formula	symmetry	method	result
I$_{4}$OTlW	C2/m, no. 12	vdW-DF3-opt2	volume 30.9 Å³/atom
CoMg$_{4}$Pt$_{3}$Sb$_{4}$	P$\bar{4}$3m, no. 215	r2SCAN-L	density of states within about 0.4 eV of the Fermi level 0.508 states/eV per atom; energy of mixing from MgCoSb and MgPtSb in the F-43m structure -13.89 meV/atom
AlGaInN$_{3}$	P6$_{3}$mc, no. 186	r2SCAN+D4	mean electronic relative permittivity 5.685; long-wavelength refractive index (mean over directions) 2.384
InMgZr$_{2}$	Pmmm, no. 47	r2SCAN	formation energy -0.22 eV/atom